Calculated properties

At the DFT (r2SCAN) level, near-interfacial V_O defect with one S atom added, a-HfO$_{2}$ on a-InGaZn$_{4}$O$_{7}$ (0.2 Å into the amorphous HfO2 from interface 1) (remark: one site in one model; shallow levels aren't counted; includes a wider rearrangement of the stack) shows a stable charge state across the a-InGaZn$_{4}$O$_{7}$ band gap of 4 e.
At the TASK level, an O vacancy near the interface of amorphous Al2O3 on amorphous InGaZn4O7 (3.9 Å into the amorphous Al2O3 from interface 2, at a site bonded to 4 Al) (remark: one site in one model; shallow levels aren't counted; a nearby site is lower; a lower state of another sort isn't counted; a lower structure may be missing) shows a stable charge state across the a-InGaZn$_{4}$O$_{7}$ band gap of 2 e.